DFT results

Ga3 In1 S3 Se1 (space group P3m1, No. 156), neutral vacant selenium site, 32-atom cell / r2SCAN+D3(BJ)-ATM / calculated widest gap near the Fermi level: 0.492 eV / calculated gap between filled and empty levels: 0.492 eV
Ge1 O8 Si3 (space group C2, No. 5) / HSE06@PBE / calculated widest gap near the Fermi level: 6.831 eV / calculated gap between filled and empty levels: 6.831 eV